DFT results

scandium tungsten nitride (Sc2WN4) (P2/c) was studied in r2SCAN, where its volume equals 12.1 Å^3/atom. Within HSE06, neodymium aluminum oxide (Nd4Al2O9) (P21/c) (remark: 4f levels left out) is found to have a calculated band-gap energy of 5.58 eV. Within r2SCAN with spin-orbit coupling, Sb2Si3S6 (P-1) is found to have a r2SCAN Rashba fraction of the CBM spin texture of 0.00 % and a ΔE_valley (VBM, r2SCAN) of 0.000 meV. Within r2SCAN+rVV10, nickel copper phosphide (NiCu4P2) (Ibam) is found to have an E_f of -0.14 eV atom⁻¹. vanadium tungsten nitride (VWN3) (Pca21) was studied in r2SCAN, where its E_f equals -0.73 eV atom⁻¹. Ca2Fe2TaN5 (Cmc21) was studied in r2SCAN, where its highest magnetic moment on any atom equals 3.18 Bohr magnetons and its energy of the lowest non-ferromagnetic order relative to the ferromagnetic state equals -608 meV per magnetic atom. HBO2 (Cc) was studied in r2SCAN+rVV10, where its volumetric mass density equals 2.70 g/cc and its cohesive energy Ec equals 5.57 eV atom⁻¹. In the lab, HBO2 (cubic, P-43n) shows a density of 2.487 g/cm³ (single crystal). Within r2SCAN+U, ZnNi2ZrO5 (C2) is found to have an E_f of -2.03 eV atom⁻¹. Within r2SCANh, Fr3(TeO3)I (P3) is found to have an E_f of -1.55 eV atom⁻¹. schafarzikite (FeSb2O4) was studied in r2SCAN+U+rVV10, where its volumetric mass density equals 5.51 g/cc and its formation energy ΔEcp relative to the most competing phases equals -8 meV atom⁻¹. Measurements on it find a density of 5.53 g/cm³ (schafarzikite, single crystal). Within r2SCAN, intermetallic Mn4Rh3Pt (P4/mmm) is found to have an incompressibility of 183 GPa. scandium molybdenum nitride (ScMoN2) (C2/m) was studied in r2SCAN, where its volume equals 10.6 Å^3/atom. indium molybdenum oxide (In3MoO6) (Ia-3) was studied in r2SCAN+U, where its modulus of elasticity in shear equals 66 GPa and its E-modulus equals 177 GPa. manganese vanadium telluride (Mn2VTe5) (P-1) was studied in r2SCAN+rVV10, where its volumetric mass density equals 6.43 g/cc, its formation energy ΔEcp relative to the most competing phases equals 19 meV atom⁻¹, its cohesive energy Ec equals 3.53 eV atom⁻¹ and its total DOS at the Fermi energy equals 0.34 per eV per atom. Within r2SCAN+rVV10, lanthanum scandium carbide (LaScC2) (Pm) is found to have a total magnetic moment per atom of 0.00 Bohr magnetons per atom. scandium tin nitride (Sc2Sn3N4) (P3m1) was studied in r2SCAN+rVV10, where its E_f equals -0.91 eV atom⁻¹.